DFT results

C12H18Br2N2O2 in P-1; r2SCAN+rVV10; mean Bader atomic volume of carbon: 10.3 Å3; mean Bader atomic volume of hydrogen: 4.9 Å3; mean Bader atomic volume of oxygen: 21.1 Å3; mean Bader atomic volume of nitrogen: 11.0 Å3; mean Bader atomic volume of bromine: 40.8 Å3
Sr2Rh3Ge5 in Ibam; r2SCAN; N(EF): 0.43 per eV per atom
Co2Sn3Se3 in R-3; r2SCAN+SOC; magnitude of the valence-band spin splitting: 0.00 meV; valence-band spin-splitting coefficient α: 0.00 eV Å; energy separation of the spin-split conduction bands: 0.00 meV; spin-splitting parameter α of the conduction band: 0.00 eV Å
BaCoGe in P4/nmm; r2SCAN+rVV10; net magnetic moment μ: 0.00 Bohr magnetons per atom
KGdTeSe in R3m; r2SCAN+rVV10; barycentre of the filled part of the Te 5s band referenced to the valence band edge Ev: -9.93 eV; Te 5p electron count per atom (filled states): 4.8; barycentre of the filled part of the Te 5p band referenced to the valence band edge Ev: -1.44 eV; Se 4p electron count per atom (filled states): 4.9; barycentre of the filled part of the Se 4p band referenced to the valence band edge Ev: -2.12 eV
MgFe2NbO6 in P1; r2SCAN+U; bulk modulus B0: 168 GPa
Sr4Ca3Mg in P4/mmm; r2SCAN; bulk modulus B0: 16 GPa
C13H13OP in Pc; r2SCAN+rVV10; average electron effective mass: 3.90 m0
Bi3InS6 in P21/m; r2SCAN+rVV10; bulk modulus B0: 36 GPa
RaSrCl4 in P4/mmm; r2SCAN+SOC; magnitude of the valence-band spin splitting: 0.00 meV; valence-band spin-splitting coefficient α: 0.00 eV Å; energy separation of the spin-split conduction bands: 0.00 meV; spin-splitting parameter α of the conduction band: 0.00 eV Å
Zn2Ga6Al in R3; r2SCAN; C_abs/V of a small sphere in water (400–700 nm): 4.3 μm²/μm³; C_abs/V of a small sphere in water (700–1350 nm): 1.2 μm²/μm³
Ti7MoN8 in Fm-3m; r2SCAN; reflection dip wavelength λ_dip: 410 nm; R at the reflectance dip: 19 %
YTiNi2 in P4/mmm; r2SCAN; lightness (L*): 76; a*: 2; b* coordinate in CIELAB colour space: 7; colour coordinate C* (CIELAB): 7
BaBi2O6 in Fddd; r2SCAN; Ba 5p electron count per atom (filled states): 5.9; barycentre of the filled part of the Ba 5p band referenced to the valence band edge Ev: -9.84 eV; Bi 6s electron count per atom (filled states): 1.0; barycentre of the filled part of the Bi 6s band referenced to the valence band edge Ev: -8.33 eV; Bi 6p electron count per atom (filled states): 1.1; barycentre of the filled part of the Bi 6p band referenced to the valence band edge Ev: -3.44 eV
Pd5GaAs in P4/mmm; r2SCAN; magnitude of CQ(As): 1.86 MHz; max. NQR freq. (As): 0.930 MHz
NbIr7 in Fm-3m; r2SCAN; Nb 4d electron count per atom (filled states): 4.1; centre of gravity of the occupied Nb 4d states with respect to the Fermi energy: -3.92 eV; Ir 5d electron count per atom (filled states): 7.8; centre of gravity of the occupied Ir 5d states with respect to the Fermi energy: -3.84 eV
SrPd4Zn2Al in R-3m; r2SCAN; resistivity–mean free path product along the worst axis: 26.4 ×10⁻¹⁶ Ω m²
Ag3PdBr2Cl6 in C2/m; r2SCAN; volume magnetization μ0M: 0.015 T; spin polarisation at the Fermi level: -24 %
Na2AuP in Cmcm; r2SCAN; elastic modulus c11: 75.9 GPa; elastic modulus c12: 14.3 GPa; elastic modulus c13: 5.8 GPa; elastic modulus c22: 80.6 GPa; elastic modulus c23: 40.1 GPa; elastic modulus c33: 57.3 GPa
Ag8Te2S in C2/m; r2SCAN; plasma energy ħω_p: 2.61 eV; rms electron group velocity at EF: 4.37 ×10⁵ m/s; resistivity–mean free path product (ρλ): 34.7 ×10⁻¹⁶ Ω m²; minimum plasma energy ħω_p: 2.17 eV; maximum Drude plasma frequency: 3.00 eV; product of resistivity and electron mean free path along the most favourable axis: 29.8 ×10⁻¹⁶ Ω m²
SrCuAs2O7 in P21/c; r2SCAN; modulus of elasticity in shear: 33.1 GPa; Young's modulus (Y): 84.6 GPa; Poisson's coefficient ν: 0.28; density: 4.60 g/cm^3; incompressibility K: 62.8 GPa; universal anisotropy index A^U: 0.59
Mg8RuSn2 in Immm; r2SCAN; bulk modulus B0: 49 GPa
Fe3NiIr2 in Cmmm; r2SCAN; Fe-projected spin moment magnitude from a calculation with spin-orbit coupling: 3.14 Bohr magnetons
PuCCl in C2/m; HSE06; calculated band gap: 0.00 eV